| formula | system | functional | remark | result |
|---|---|---|---|---|
| reaction 3 Mo(C6H6)2(g) + 2 SiH3Cl(g) → Mo3Si(s) + 6 C6H6(g) + SiCl2(g) + 3 H2(g) | - | ωB97M-V with measured sublimation enthalpies and rev-vdW-DF2's formation energy of the solid | this method missed its lab check | heat of reaction at 298 K (ΔH) -6.51 eV |
| wurtzite-structure AlN containing 8.33 at.% boron and 8.33 at.% lutetium relative to total cations | stress-free, one quasi-random Al40B4Lu4N48 cell | HSE06 on r²SCAN+rVV10 geometries | this method missed its lab check | computed VBM–CBM gap (counting any defect levels) 4.90 eV |
| amorphous In-Ga-Zn-O (In:Ga:Zn = 2:1:2) | Zn atom (bonded to 4 O; 2.88 Å from the defect) at an O vacancy (charge +2; the missing O was bonded to 2 In and 2 Zn; nearest metals Zn at 1.8 Å, In at 2.3 Å, Zn at 2.9 Å, In at 2.9 Å and Zn at 3.2 Å) | r2SCAN meta-GGA | not checked against measurements; a learned potential made the glass; without the cell's charged background, about 0.2 eV higher per unit of positive charge; with the core hole its sign may differ | Zn 1s binding energy shift in the initial-state approximation, relative to the Zn mean in the pristine film 0.33 eV; Zn 1s BE shift (initial state only, same atom, defective minus pristine) -0.18 eV |
| gas-phase dissociation BMe2(O2CH) → BMe(O2CH) + CH3 | - | ωB97M-V//ωB97X-D3(BJ) | not checked against measurements | bond strength (BDE, 0 K) 3.47 eV |
| gas-phase electron-impact dissociative ionization e + SnF2(NH2) → SnF(NH2)⁺ + F + 2e | - | B2GP-PLYP-D3(BJ)//ωB97X-D3(BJ) | not checked against measurements | 0 K thermochemical limit for the reaction 11.87 eV |
| pristine Ir(111) | C atom (bonded to H and 2 C, and to Ir of the surface; C-C 1.48 to 1.52 Å, C-surface Ir 2.12 Å; one of 3 alike) of intact adsorbed CpH, coverage 0.98 per nm² | r²SCAN ΔSCF on r²SCAN+rVV10 geometries | its lab check passed, but had no case like this | Fermi-referenced C 1s XPS binding energy calibrated to a single measured peak 283.60 eV |
| Ba-substituted Ruddlesden-Popper Sr2TiO4 (4 Ba on Sr sites per 4 f.u.) | lowest arrangement found, stress-free, space group P4/nmm, the ideal Ruddlesden-Popper cell's axes a ≤ b, single domain at 0 K and fixed strain | DFT (PBEsol) | the same calculation in r2SCAN+rVV10 missed its lab check | average total (electronic + ionic) dielectric constant 140; static dielectric constant along a 199; static dielectric constant along b 199; zero-frequency relative permittivity for E ∥ c 20.4 |
| Bi_3 cluster on graphene | lowest form found, unreacted with the surface | r²SCAN+rVV10 | this method missed its lab check | energy released per atom when isolated adatoms aggregate into the cluster (positive if exothermic) 1.45 eV; detachment energy of one atom to an isolated adatom 2.13 eV; cohesive energy per atom of the adsorbed cluster, including its bonding to the surface, vs. free atoms (positive = bound) 1.63 eV |